Computed values

r2SCAN+D3(BJ) predicts that ZnV2S6 (C2/m) (remark: doubtful) has an average DOS within approximately ±0.2 eV of the Fermi level of 0.483 states/eV per atom.
PBEsol gives IrAg₇ (No. 225) an average DOS within approximately ±0.2 eV of the Fermi level of 0.412 states/eV per atom, an isotropic shear modulus μ (Hill approximation) of 38.98 GPa, a Young's modulus (Voigt–Reuss–Hill average) of 107.2 GPa, a C11 of 168.7 GPa, a C12 of 129.4 GPa and a C44 of 61.43 GPa.
rev-vdW-DF2 predicts that VCrB₂ (No. 38) has an average DOS within approximately ±0.2 eV of the Fermi level of 0.561 states/eV per atom and an average band velocity magnitude at EF of 3.459 10⁵ m/s.
PBEsol+SOC gives TaW₂Al (No. 225) an average DOS within approximately ±0.2 eV of the Fermi level of 0.923 states/eV per atom.